Calculated properties

formula	case	functional	remark	n_bb,broken per simulation cell
amorphous HfO₂ with 7.5 HCl nm⁻² adsorbed on the clean surface	surface unit cell of 1.20 nm²	r²SCAN+rVV10	a rebuilt layer, which a real surface needn't reach; one patch of a glass that a learned potential made	9
Si(111), with one H on each top Si atom, after adsorbing 5.2 HF per nm²	1.15 nm² cell	r²SCAN+rVV10	a rebuilt layer, which a real surface needn't reach	6
initially bare Al(111), after adsorbing 10.9 Cl per nm²	0.83 nm² cell	r²SCAN+rVV10	a rebuilt layer, which a real surface needn't reach	17
hydroxylated β-Ga₂O₃(010) slab with initial terminal and bridging OH densities of 5.8 and 5.8 nm⁻², respectively, and Cl in place of 8.7 OH per nm²	surface unit cell of 1.37 nm²	r²SCAN+rVV10	a rebuilt layer, which a real surface needn't reach	3
initially clean anatase TiO₂(101) after substitution of 5.2 O atoms per nm², each by 2 Br	surface unit cell of 1.16 nm²	r²SCAN+rVV10	a rebuilt layer, which a real surface needn't reach	18